BiFeO4 (Cmmm, orthorhombic)
functional: r2SCAN
density of states within about 0.4 eV of the Fermi level: 0.123 states/eV per atom
spin polarisation near the Fermi level: 64.74 %
largest spin moment on one atom: 4.053 μB

Rh4SrSi3 (P4/mmm, tetragonal), neutral point defect V_Sr, 32-site supercell
functional: r2SCAN+rVV10+SOC
density of states within about 0.4 eV of the Fermi level: 0.350 states/eV per atom

IrRu4 (P-6m2, hexagonal), point defect Co_Ru (site 4 of 5), 12.5% Co doping
functional: PBEsol
density of states within about 0.4 eV of the Fermi level: 0.896 states/eV per atom
spin polarisation near the Fermi level: -1.09 %
net spin moment of the cell: 1.125 μB
largest spin moment on one atom: 1.128 μB

Ni2PdSc (P4/mmm, tetragonal), neutral point defect V_Pd, 32-site supercell
functional: AM05
density of states within about 0.4 eV of the Fermi level: 0.995 states/eV per atom
spin polarisation near the Fermi level: -13.35 %
largest spin moment on one atom: 0.155 μB